{"formula": "Se5 Sn4", "sg": "I4/m", "case": "+4.5% shear strain between [100] and [001]", "xc": "SCAN+rVV10", "density of states N(E) averaged over approximately E_F ± 0.2 eV [states/eV per atom]": 0.470}
{"formula": "OsSn2", "sg": "I4/mcm", "xc": "DFT (r2SCAN)", "density of states N(E) averaged over approximately E_F ± 0.2 eV [states/eV per atom]": 0.719}
{"formula": "Ni2Al3", "sg": "I4/mmm", "xc": "DFT (r2SCAN)", "density of states N(E) averaged over approximately E_F ± 0.2 eV [states/eV per atom]": 0.248}
{"formula": "Co2 Ni3 Pd2", "sg": "Cm", "xc": "DFT (r2SCAN)", "density of states N(E) averaged over approximately E_F ± 0.2 eV [states/eV per atom]": 0.864, "spin polarization near the Fermi level [%]": -69.49, "maximum atom-resolved spin moment [μB]": 2.138}